DFT results

## RuPbCl6 (space group C2/m)
r2SCAN+rVV10 results
number of 6s electrons per lead atom in filled states: 2.0
VBM-referenced center of mass of the occupied Pb 6s partial DOS: -7.04 eV
number of 6p electrons per lead atom in filled states: 1.2
number of 4d electrons per ruthenium atom in filled states: 6.3
VBM-referenced center of mass of the occupied Ru 4d partial DOS: -3.26 eV
number of 3p electrons per chlorine atom in filled states: 5.3